Computed values

Ba$_2$CaSnSeS$_3$ (space group Pm)
functional: WC
remark: doubtful: it includes the strain energy of another functional's geometry
alloy formation enthalpy from the P2/m parent compounds Ba$_2$CaSnSe$_4$ and Ba$_2$CaSnS$_4$: 7.376 meV per atom

Ba$_2$CaSnSe$_3$S (space group Pm)
functional: WC
remark: doubtful: it includes the strain energy of another functional's geometry
alloy formation enthalpy from the P2/m parent compounds Ba$_2$CaSnSe$_4$ and Ba$_2$CaSnS$_4$: 5.363 meV per atom